DFT results

At the r2SCAN level, Sn substituting for Bi in Sc4BiSe2 [P21/m] (1 in 4) shows a cell parameter a of 3.936 angstrom, a lattice parameter b of 12.84 angstrom, a c of 6.591 angstrom, a mean dopant–neighbour distance over the 6 closest atoms of 2.970 angstrom and a volume change per atom of -0.083 %.

At the HSE06+D3 level, a sheet of La2GeI2 [R-3m] (3L) shows a cleaving energy of 0.15 J m-2.

According to r2SCAN+SOC, a cadmium substitutional on platinum (Cd_Pt) in L11 CuPt [R-3m] (doped with 6.25% cadmium) has a N(E) within ~0.4 eV of EF of 0.456 states/eV per atom.

According to r2SCAN, a hydrogen substitutional on nitrogen (H_N) in AlTi2N MAX phase (substitution level 1/8) has a cell parameter a of 2.978 angstrom, a c of 13.63 angstrom, a mean dopant–neighbour distance over the 6 closest atoms of 2.146 angstrom and a volume change per atom of 0.214 %.

At the PBEsol+DMFT level, Co2Y7Te2 [Imm2] shows a calculated E_gap of 0.00 eV.

According to rVV10, a bismuth substitutional on molybdenum (Bi_Mo) (site 1 of 2) in Mo2WTaSe8 [Cm] (substitution level 1/4) has a N(E) within ~0.4 eV of EF of 0.518 states/eV per atom.

According to GAM, the CaRbCO3F (11-20) surface [P-6m2] (t_film = 12.8 Å) has a calculated E_gap of 3.80 eV.

According to r2SCAN+D3(BJ), Bi4Se3SCl4 [Pm] (remark: doubtful: the cell and its end members may not have kept one structure) has a BiSCl–BiSeCl mixing energy (Pnma endmembers as reference) of 3.213 meV atom⁻¹.

At the r2SCAN+D3(BJ)-ATM level, the Mo3Nb2Ti (0 1 0) surface [Cmm2] (t_film = 9.0 Å) shows a N(E) within ~0.2 eV of EF of 1.126 states/eV per atom.

According to PBEsol, a neutral missing silicon atom (v_Si) (5-fold site) in Ga4ZnBa2Si3 [P-4m2] (30-atom supercell, elemental reference states) has a defect formation enthalpy ΔHf of 1.30 eV.

According to PBEsol, Au [R-3m] has a N(E) within ~0.2 eV of EF of 0.291 states/eV per atom and an average band velocity magnitude at EF of 12.68 10⁵ m/s.

According to HSE12s, a (0001) film of CoRh2 (roughly 13 Å in thickness, a {111} face of the cubic parent, outermost rhodium substituted with iridium) (remark: doubtful) has an E_vac − EF of 5.53 eV.

According to HSE06, a neutral silver-on-gold antisite defect (Ag_Au) (next to 6 Ag and 7 Au) in Ag6Au8Pt [R-3] (30-atom supercell, elemental reference states) (remark: doubtful: it includes the strain energy of another functional's geometry) has a defect formation enthalpy ΔHf of 0.03 eV.

At the OFR2 level, a tin substitutional on titanium (Sn_Ti) in beta-aluminum titanate (substitution level 1/6) (remark: doubtful: it includes the strain energy of another functional's geometry) shows a substitution energy E_sub of 4.96 eV.

According to PBEsol, a lead substitutional on aluminum (Pb_Al) in AlGa2PAs2 [C2] (substitution level 1/6) has a substitution energy E_sub of 2.12 eV.

At the LDA level, Ga5CoSr [P4/mmm] shows a N(E) within ~0.4 eV of EF of 0.437 states/eV per atom.

According to r2SCAN, the (10-10) surface of MgY2Rh3 [P-3m1] (4.0 Å film) (remark: doubtful) has a N(E) within ~0.2 eV of EF of 0.508 states/eV per atom.

At the AM05 level, Mo substituting for Co in Ta2Co [I4/mcm] (1 in 8) (remark: doubtful: it includes the strain energy of another functional's geometry) shows a substitution energy E_sub of 2.22 eV.

According to SevenNet-l3i5 (machine-learned potential), Ni4Co3Fe2 [C2/m] (remark: doubtful: it relaxed to a cell whose proportions differ from the given one's by over 8%; without LO-TO splitting) has a highest-frequency Γ mode without LO–TO splitting of 261 cm⁻¹.

According to r2SCAN+D3(BJ), a sheet of AsSeCl [P3m1] (2L) (remark: doubtful) has a valence band maximum below the vacuum level of 4.66 eV.

According to optB88-vdW, a neutral missing selenium atom (v_Se) (site 2 of 6) in Zr3HfSe6Te2 [P3m1] (36-atom supercell, elemental reference states) (remark: doubtful: it includes the strain energy of another functional's geometry) has a defect formation enthalpy ΔHf of 3.93 eV.

According to r2SCAN0, a neutral missing sulfur atom (v_S) in sodium sulfite (Na2SO3) [P-3] (36-atom host supercell) has a calculated largest gap near EF of 2.671 eV, a calculated HOMO-LUMO gap of 0.000 eV, a M_tot per cell of 4 Bohr magnetons and a largest local spin magnetic moment μ_spin of 1.274 Bohr magnetons.

According to r2SCAN+D3(BJ), a neutral missing sulfur atom (v_S) (site 2 of 6) in W3NbS6Te2 [Cm] (24-atom host supercell) has a mean radial shift ⟨Δr⟩ of the defect's first neighbours (negative if inward) of -0.057 angstrom and a largest displacement magnitude among host-lattice atoms of 0.103 angstrom.

At the rSCAN level, Ca4TeSF4 [Cmmm] (remark: doubtful: it includes the strain energy of another functional's geometry) shows a heat of formation of -3.32 eV/atom.

At the r2SCAN+SOC level, a molybdenum substitutional on zirconium (Mo_Zr) (11-fold site) in SnZr2 [P63/mmc] (substitution level 1/24) shows a N(E) within ~0.4 eV of EF of 0.643 states/eV per atom.

At the LDA level, the (11-20) surface of KCuTe [P-6m2] (15.4 Å film) shows a valence band maximum below the vacuum level of 3.88 eV.

According to HSE06, the Zn3Mg2S4Se (0 1 0) surface [Imm2] (t_film = 7.8 Å) has a calculated E_gap of 3.44 eV.

At the r2SCAN level, the BiLaO2Se (0 1 0) surface [P21/m] (t_film = 6.1 Å) shows a valence band maximum below the vacuum level of 4.48 eV.

At the PBEsol level, Y substituting for Eu in Eu2MgSi2O7 [P-421m] (1 in 8) (remark: doubtful) shows a N(E) within ~0.4 eV of EF of 0.427 states/eV per atom.

According to r2SCAN, neutral nitrogen at an interstitial site (N_i) in TiZr4C5 [R-3m] (30-atom supercell, elemental reference states) has a defect formation enthalpy ΔHf of 2.06 eV.

At the PBEsol level, an aluminum substitutional on zinc (Al_Zn) (14-fold site) in SnZn8Cu4 [C2/m] (substitution level 1/16) shows a N(E) within ~0.4 eV of EF of 0.301 states/eV per atom.

According to PBEsol, a neutral platinum-on-vanadium antisite defect (Pt_V) in a sheet of V2PtTe6 (27-atom host supercell) has an E_vac − EF of 4.76 eV.